Calculated properties

crystal & symmetry & system & method & remark & computed band gap [eV] \\
\hline
(010)-oriented CrTiV4 surface & C2/m, No. 12 & 4.1 Å thick layer & HSE06 hybrid DFT & - & 0.00 \\
Ir5V & Cmmm, No. 65 & - & HSE12+SOC & - & 0.00 \\
(11-20)-oriented As2AuLaZn surface & P3m1, No. 156 & 4.3 Å thick layer & r2SCAN+SOC & - & 1.31 \\
(10-10)-oriented KNaRbSb surface & P-3m1, No. 164 & 14.6 Å thick layer & MS1 & doubtful: the gap is so narrow that the bands may be crossed or inverted & 0.02 \\
(110)-oriented ordered PbSn2S1.5Se1.5 surface & P2/m, No. 10 & 7.2 Å thick layer & DFT (PBEsol) & - & 0.46 \\
CsO8RbSe2Sr & R3m, No. 160 & - & HSE06 hybrid DFT & - & 6.08 \\
(010)-oriented AlCu6Zn5 surface & Cmmm, No. 65 & 12.6 Å thick layer & HSE12s & - & 0.00 \\
(101)-oriented Au4CaSc surface & P4/mmm, No. 123 & 13.3 Å thick layer & r2SCAN meta-GGA & - & 0.00 \\
(10-10)-oriented NSc3Zn surface & R-3c, No. 167 & 3.5 Å thick layer & r2SCAN+D3(BJ) & - & 0.00 \\
(10-10)-oriented CaSb surface & P63/mmc, No. 194 & 4.1 Å thick layer & PBEsol+D3(BJ) & - & 0.00 \\
(100)-oriented Ag2Sn surface & I4/mmm, No. 139 & 3.6 Å thick layer & HISS+SOC & - & 0.00 \\
RuIrCo4 & Amm2 & (010) surface, 7.8 Å film & HSE06 hybrid DFT & - & 0.00 \\